DFT results

crystal	case	theory	remark	result
amorphous HfO2 with 6.7 F per nm²	reaction F* + MoOCl4 → Cl* + MoOFCl3, 1.19 nm² cell, gas at 10 Pa	transition-state theory on optB88-vdW//r2SCAN+rVV10	r2SCAN+rVV10 missed its lab check on sticking probabilities; one patch of a glass that a learned potential made; the slab has a lower form; with estimated vibrations	log10 of the net rate per site in s⁻¹ at 150 °C, ignoring competing reactions -1.1; log10 of the net rate per site in s⁻¹ at 250 °C, ignoring competing reactions 1.7; log10 of the net rate per site in s⁻¹ at 350 °C, ignoring competing reactions 1.8; log10 of the net rate per site in s⁻¹ at 450 °C, ignoring competing reactions 1.5
TiN(100) (clean surface)	reaction Mo(CO)6 → Mo(CO)5* + CO* at a full inhibitor layer of butanoic acid (bound by nPrCOOH → C4H7O2* + ½ H2; 5.6 per nm²), 1.78 nm² supercell, gas pressure 10 Pa	transition-state theory on optB88-vdW//r2SCAN+rVV10	not checked against measurements; from a constrained structure, not a true saddle; its electronic state is in doubt; the final products' energy is unknown; with estimated vibrations	log10 of the net rate per site in s⁻¹ at 150 °C, ignoring competing reactions -53.8; log10 of the net rate per site in s⁻¹ at 250 °C, ignoring competing reactions -43.9; log10 of the net rate per site in s⁻¹ at 350 °C, ignoring competing reactions -37.2
amorphous SiO₂ surface with 4.1 F atoms per nm²	reaction MoOCl4 → MoOCl3* + Cl* (opening one of the surface's Si-O bonds), 1.45 nm² supercell, gas pressure 10 Pa	transition-state theory on HSE06-D3(BJ)//r2SCAN+rVV10	r2SCAN+rVV10 missed its lab check on sticking probabilities; a higher saddle may lie on the way; one patch of a glass that a learned potential made; the product can fall back, so it assumes a further step that takes 1 s; the product may have a lower form; the slab has a lower form; with estimated vibrations	log10 of the net rate per site in s⁻¹ at 150 °C, ignoring competing reactions -7.8; log10 of the net rate per site in s⁻¹ at 250 °C, ignoring competing reactions -8.1; log10 of the net rate per site in s⁻¹ at 350 °C, ignoring competing reactions -9.1; log10 of the net rate per site in s⁻¹ at 450 °C, ignoring competing reactions -9.7
Ge(100)-(2×1) with two H per dimer, one on each dimer atom	reaction PH2(tBu) → PH(tBu)* + H* (PH2(tBu) = (tert-butyl)phosphine), 1.28 nm² supercell, gas pressure 10 Pa	transition-state theory on optB88-vdW//r2SCAN+rVV10	r2SCAN+rVV10 missed its lab check on sticking probabilities; the product can fall back, so it assumes a further step that takes 1 s	log10 of the net rate per site in s⁻¹ at 150 °C, ignoring competing reactions -8.5; log10 of the net rate per site in s⁻¹ at 250 °C, ignoring competing reactions -9.4; log10 of the net rate per site in s⁻¹ at 350 °C, ignoring competing reactions -10.0; log10 of the net rate per site in s⁻¹ at 450 °C, ignoring competing reactions -10.5
bare copper(111)	reaction [C6H6N]* + AlCl3 → Cl* + [C6H6N]AlCl2 at a full inhibitor layer of aniline (bound by aniline → C6H6N* + ½ H2; 5.4 per nm²), less one molecule per cell,, 1.48 nm² supercell, gas pressure 10 Pa	transition-state theory on optB88-vdW//r2SCAN+rVV10	not checked against measurements; a lower path may exist; with estimated vibrations	log10 of the net rate per site in s⁻¹ at 150 °C, ignoring competing reactions -1.9; log10 of the net rate per site in s⁻¹ at 250 °C, ignoring competing reactions -1.3; log10 of the net rate per site in s⁻¹ at 350 °C, ignoring competing reactions -1.0
monoclinic ZrO₂(1̄11) terminated by 4.5 bridging OH per nm² and carrying the product of the step O-H* + MoOF₄ → O-MoOF₃* + HF	reaction MoOF3* + H2 → MoHOF2* + HF, 1.33 nm² supercell, gas pressure 10 Pa	transition-state theory on rev-vdW-DF2//r2SCAN+rVV10	not checked against measurements; includes a rearrangement of the surface; the saddle may be that of another motion	log10 of the net rate per site in s⁻¹ at 150 °C, ignoring competing reactions -12.3; log10 of the net rate per site in s⁻¹ at 250 °C, ignoring competing reactions -9.4; log10 of the net rate per site in s⁻¹ at 350 °C, ignoring competing reactions -7.4; log10 of the net rate per site in s⁻¹ at 450 °C, ignoring competing reactions -6.0
Mo native oxide, modeled as a-MoO₃ with 4.1 OH/nm²	reaction Ru(tmm)(CO)3 → Ru(tmm)(CO)2* + CO (Ru(tmm)(CO)3 = tricarbonyl(trimethylenemethane)ruthenium) at a full inhibitor layer of aniline (bound by aniline + OH* → C6H6N* + H2O; 2.7 per nm²), 1.46 nm² supercell, gas pressure 10 Pa	transition-state theory on rev-vdW-DF2//r2SCAN+rVV10	not checked against measurements; a structure isn't fully relaxed; from a constrained structure, not a true saddle; one patch of a glass that a learned potential made; with estimated vibrations	log10 of the net rate per site in s⁻¹ at 150 °C, ignoring competing reactions -13.2; log10 of the net rate per site in s⁻¹ at 250 °C, ignoring competing reactions -10.6; log10 of the net rate per site in s⁻¹ at 350 °C, ignoring competing reactions -8.8
bare tungsten(110)	reaction MoF6 → MoF5* + F* at a full inhibitor layer of butanethiol (bound by BuSH → C4H9S* + ½ H2; 6.1 per nm²), less one molecule per cell,, 1.48 nm² supercell, gas pressure 10 Pa	transition-state theory on rev-vdW-DF2//r2SCAN+rVV10	not checked against measurements; an unconfirmed saddle; the inhibitors move aside, over an unknown barrier; the product can fall back, so it assumes a further step that takes 1 s; the reference layer relaxed to a lower form; with estimated vibrations	log10 of the net rate per site in s⁻¹ at 250 °C, ignoring competing reactions 4.2; log10 of the net rate per site in s⁻¹ at 400 °C, ignoring competing reactions 4.1; log10 of the net rate per site in s⁻¹ at 550 °C, ignoring competing reactions 3.7
clean amorphous Al₂O₃	reaction [C6H6N]* + Ru(tmm)(CO)3 → [C6H6N]Ru(tmm)(CO)2* + CO (Ru(tmm)(CO)3 = tricarbonyl(trimethylenemethane)ruthenium) at a full inhibitor layer of aniline (bound by aniline → C6H6N* + H*; 2.7 per nm²), less one molecule per cell,, 1.11 nm² supercell, gas pressure 10 Pa	transition-state theory on rev-vdW-DF2//r2SCAN+rVV10	not checked against measurements; from a constrained structure, not a true saddle; one patch of a glass that a learned potential made; with estimated vibrations	log10 of the net rate per site in s⁻¹ at 150 °C, ignoring competing reactions -21.7; log10 of the net rate per site in s⁻¹ at 250 °C, ignoring competing reactions -17.5; log10 of the net rate per site in s⁻¹ at 350 °C, ignoring competing reactions -14.6
amorphous Si₃N₄ with 4.3×10¹⁴ cm⁻² NH₂ and 4.3×10¹⁴ cm⁻² NH	reaction N-H* + CCTBA → N-Co2(CO)6(C6H10·H)* (with further changes of bonds; CCTBA = dicobalt hexacarbonyl tert-butylacetylene), 1.16 nm² supercell, gas pressure 10 Pa	transition-state theory on rev-vdW-DF2//r2SCAN+rVV10	this method missed its lab check on sticking probabilities; a higher saddle may lie on the way; a lower path may exist; a lower, reacted state exists; its edge-sharing tetrahedra may be unusually reactive; one patch of a glass that a learned potential made; other bonds change too; the product can fall back, so it assumes a further step that takes 1 s; the slab has a lower form; with estimated vibrations	log10 of the net rate per site in s⁻¹ at 150 °C, ignoring competing reactions -17.5; log10 of the net rate per site in s⁻¹ at 250 °C, ignoring competing reactions -14.3; log10 of the net rate per site in s⁻¹ at 350 °C, ignoring competing reactions -12.8; log10 of the net rate per site in s⁻¹ at 450 °C, ignoring competing reactions -12.8
bare ruthenium(0001)	reaction RuO4 → RuO3* + O* at a full inhibitor layer of butyltrihydroxysilane (bound by Si(nBu)(OH)3 → SiC4H11O3* + ½ H2; 5.1 per nm²), 1.57 nm² supercell, gas pressure 10 Pa	transition-state theory on optB88-vdW//r2SCAN+rVV10	not checked against measurements; from a constrained structure, not a true saddle; other bonds change too; the adsorbed precursor is ionized, so this holds only at about one per cell; with estimated vibrations	log10 of the net rate per site in s⁻¹ at 150 °C, ignoring competing reactions 4.3; log10 of the net rate per site in s⁻¹ at 250 °C, ignoring competing reactions 4.3; log10 of the net rate per site in s⁻¹ at 350 °C, ignoring competing reactions 4.2
clean TiSi₂(001) with the C54 structure	reaction Ru(acac)3 → C15H20O6Ru* + H* (by C-H scission; Ru(acac)3 = tris(acetylacetonato)ruthenium), 1.57 nm² supercell, gas pressure 10 Pa	transition-state theory on r2SCAN+rVV10	this method missed its lab check on sticking probabilities; assumes that the H is carried off; crowded by its periodic images; other bonds change too; the adsorbed molecule has a nearly broken bond; the slab has a lower form	log10 of the net rate per site in s⁻¹ at 150 °C, ignoring competing reactions 1.5; log10 of the net rate per site in s⁻¹ at 250 °C, ignoring competing reactions 3.5; log10 of the net rate per site in s⁻¹ at 350 °C, ignoring competing reactions 4.0; log10 of the net rate per site in s⁻¹ at 450 °C, ignoring competing reactions 4.0
AlN(0001), with NH2 on three in four of the top Al atoms and NH3 on the rest, carrying the product of N-H* + Ru(dmpd)2 → N-Ru(dmpd)* + Hdmpd	reaction Ru(dmpd)* + H2 → RuH* + Hdmpd, 1.00 nm² cell, gas at 10 Pa	transition-state theory on optB88-vdW//r2SCAN+rVV10	not checked against measurements; a structure isn't fully relaxed; the polar slab has an unscreened field; the precursor's own reaction is doubtful; the product can fall back, so it assumes a further step that takes 1 s; the reference surface relaxed to a lower form; the saddle may be that of another motion	log10 of the net rate per site in s⁻¹ at 150 °C, ignoring competing reactions -16.8; log10 of the net rate per site in s⁻¹ at 250 °C, ignoring competing reactions -15.5; log10 of the net rate per site in s⁻¹ at 350 °C, ignoring competing reactions -14.5; log10 of the net rate per site in s⁻¹ at 450 °C, ignoring competing reactions -12.6
disordered RuO₂ adlayer on Ru(0001) with surface OH coverage of 3.8 per nm² (model of native RuOx on Ru)	reaction Ru(tmm)(CO)3 → Ru(tmm)(CO)2* + CO (Ru(tmm)(CO)3 = tricarbonyl(trimethylenemethane)ruthenium) at a full inhibitor layer of 3-hexyne (bound by hexyne → C6H10*; 0.6 per nm²), 1.57 nm² supercell, gas pressure 10 Pa	transition-state theory on optB88-vdW//r2SCAN+rVV10	not checked against measurements; a spectator ligand has slipped on or left its metal; from a constrained structure, not a true saddle; its electronic state is in doubt; one patch of a glass that a learned potential made; the true top may be higher; with estimated vibrations	log10 of the net rate per site in s⁻¹ at 150 °C, ignoring competing reactions -5.9; log10 of the net rate per site in s⁻¹ at 250 °C, ignoring competing reactions -4.9; log10 of the net rate per site in s⁻¹ at 350 °C, ignoring competing reactions -4.2
Si₀.₅Ge₀.₅(100)-(2×1):H (1 H per dimer atom)	reaction MoOCl4 → MoOCl3* + Cl* (opening one of the surface's Si-Ge bonds), 1.22 nm² supercell, gas pressure 10 Pa	transition-state theory on HSE06-D3(BJ)//r2SCAN+rVV10	r2SCAN+rVV10 missed its lab check on sticking probabilities; a lower path may exist; a spin crossing wasn't calculated; a structure isn't fully relaxed; an electron probably moves on adsorption; its electronic state is in doubt; one random arrangement of the alloy; other bonds change too; the product can fall back, so it assumes a further step that takes 1 s; with estimated vibrations	log10 of the net rate per site in s⁻¹ at 150 °C, ignoring competing reactions 0.1; log10 of the net rate per site in s⁻¹ at 250 °C, ignoring competing reactions -2.5; log10 of the net rate per site in s⁻¹ at 350 °C, ignoring competing reactions -4.3; log10 of the net rate per site in s⁻¹ at 450 °C, ignoring competing reactions -5.6
hydroxylated wurtzite ZnO(0001), with 5.6 bridging OH per nm²	reaction Ru(EtCp)2 → Ru(EtCp)* + EtCp* (Ru(EtCp)2 = bis(ethylcyclopentadienyl)ruthenium) at a full inhibitor layer of (dimethylamino)trimethylsilane (bound by SiMe3(NMe2) + H* → SiC3H9* + C2H7N; 2.8 per nm²), 1.44 nm² cell, gas at 10 Pa	transition-state theory on HSE06-D3(BJ)//r2SCAN+rVV10	not checked against measurements; from a constrained structure, not a true saddle; other bonds change too; the final products' energy is unknown; the polar slab has an unscreened field; with estimated vibrations	log10 of the net rate per site in s⁻¹ at 150 °C, ignoring competing reactions -64.8; log10 of the net rate per site in s⁻¹ at 250 °C, ignoring competing reactions -52.6; log10 of the net rate per site in s⁻¹ at 350 °C, ignoring competing reactions -44.2
(0001) surface of wurtzite CoO bearing 5.7 bridging OH groups per square nanometre, representing cobalt native oxide	reaction O-[C4H12NSi]* + Hf(NMe2)4 → O-Hf(NMe2)3* + [C4H12NSi]NMe2 (Hf(NMe2)4 = tetrakis(dimethylamido)hafnium) at a full inhibitor layer of bis(dimethylamino)dimethylsilane (bound by SiMe2(NMe2)2 + H* → SiC4H12N* + C2H7N; 2.8 per nm²), 1.40 nm² supercell, gas pressure 10 Pa	transition-state theory on optB88-vdW//r2SCAN+rVV10	not checked against measurements; from a constrained structure, not a true saddle; other bonds change too; the final products' energy is unknown; this method nearly closes the oxide's gap; with estimated vibrations	log10 of the net rate per site in s⁻¹ at 150 °C, ignoring competing reactions -51.8; log10 of the net rate per site in s⁻¹ at 250 °C, ignoring competing reactions -43.0; log10 of the net rate per site in s⁻¹ at 350 °C, ignoring competing reactions -36.9
bare iridium(111)	reaction RuCp2 → Ru(C5H5)* + C5H5* (RuCp2 = bis(cyclopentadienyl)ruthenium), 1.02 nm² supercell, gas pressure 10 Pa	transition-state theory on r2SCAN+rVV10	this method missed its lab check on sticking probabilities; crowded by its periodic images; from a constrained structure, not a true saddle; the adsorbed molecule has a nearly broken bond; with estimated vibrations	log10 of the net rate per site in s⁻¹ at 150 °C, ignoring competing reactions -6.1; log10 of the net rate per site in s⁻¹ at 250 °C, ignoring competing reactions -2.4; log10 of the net rate per site in s⁻¹ at 350 °C, ignoring competing reactions 0.1; log10 of the net rate per site in s⁻¹ at 450 °C, ignoring competing reactions 1.9
distorted bare cubic TaN(100) surface	reaction MoO2Cl2 → MoO2Cl* + Cl* at a full inhibitor layer of acetic acid (bound by AcOH → C2H3O2* + ½ H2; 5.2 per nm²), 1.54 nm² supercell, gas pressure 10 Pa	transition-state theory on optB88-vdW//r2SCAN+rVV10	not checked against measurements; no saddle was found; the adsorbed precursor is ionized, so this holds only at about one per cell; the ideal slab's distortion is peculiar to this cell; the product can fall back, so it assumes a further step that takes 1 s; the products lie above the transition state; with estimated vibrations	log10 of the net rate per site in s⁻¹ at 250 °C, ignoring competing reactions -25.0; log10 of the net rate per site in s⁻¹ at 400 °C, ignoring competing reactions -22.8; log10 of the net rate per site in s⁻¹ at 550 °C, ignoring competing reactions -21.4
bare (010) surface plane of NiSi (Pnma indexing, shortest cell edge along b)	reaction Hf(NMe2)4 → C8H23HfN4* + H* (by C-H scission; Hf(NMe2)4 = tetrakis(dimethylamido)hafnium), 1.13 nm² supercell, gas pressure 10 Pa	transition-state theory on r2SCAN+rVV10	this method missed its lab check on sticking probabilities; assumes that the H is carried off; crowded by its periodic images; the slab has a lower form; with estimated vibrations	log10 of the net rate per site in s⁻¹ at 150 °C, ignoring competing reactions -0.7; log10 of the net rate per site in s⁻¹ at 250 °C, ignoring competing reactions 1.8; log10 of the net rate per site in s⁻¹ at 350 °C, ignoring competing reactions 3.4; log10 of the net rate per site in s⁻¹ at 450 °C, ignoring competing reactions 3.9
H-terminated Si(110) (one H per top-layer Si atom)	reaction Ge2H6 → GeH2(GeH3)* + H* (opening one of the surface's Si-Si bonds), 1.25 nm² supercell, gas pressure 10 Pa	transition-state theory on r2SCAN+rVV10	this method missed its lab check on sticking probabilities; a higher saddle may lie on the way; other bonds change too; the product can fall back, so it assumes a further step that takes 1 s	log10 of the net rate per site in s⁻¹ at 150 °C, ignoring competing reactions -25.2; log10 of the net rate per site in s⁻¹ at 250 °C, ignoring competing reactions -20.3; log10 of the net rate per site in s⁻¹ at 350 °C, ignoring competing reactions -18.2; log10 of the net rate per site in s⁻¹ at 450 °C, ignoring competing reactions -17.3
amorphous TiO₂ with 4.1 OH per nm², carrying the product of O-H* + MoO₂Br₂ → O-MoO₂Br* + HBr	reaction MoO2Br* + H2 → MoHOBr(OH)*, 1.46 nm² supercell, gas pressure 10 Pa	transition-state theory on optB88-vdW//r2SCAN+rVV10	not checked against measurements; one patch of a glass that a learned potential made; the precursor's own reaction is doubtful; the product can fall back, so it assumes a further step that takes 1 s; with estimated vibrations	log10 of the net rate per site in s⁻¹ at 150 °C, ignoring competing reactions -16.8; log10 of the net rate per site in s⁻¹ at 250 °C, ignoring competing reactions -14.1; log10 of the net rate per site in s⁻¹ at 350 °C, ignoring competing reactions -13.8; log10 of the net rate per site in s⁻¹ at 450 °C, ignoring competing reactions -13.6
bare platinum(111)	reaction [C5H4N]* + MoO2Cl2 → Cl* + [C5H4N]MoO2Cl* at a full inhibitor layer of pyridine (bound by pyridine → C5H4N* + ½ H2; 4.2 per nm²), 1.67 nm² supercell, gas pressure 10 Pa	transition-state theory on rev-vdW-DF2//r2SCAN+rVV10	not checked against measurements; an unconfirmed saddle; the adsorbed precursor is ionized, so this holds only at about one per cell; the product can fall back, so it assumes a further step that takes 1 s; with estimated vibrations	log10 of the net rate per site in s⁻¹ at 250 °C, ignoring competing reactions -20.3; log10 of the net rate per site in s⁻¹ at 400 °C, ignoring competing reactions -18.7; log10 of the net rate per site in s⁻¹ at 550 °C, ignoring competing reactions -17.6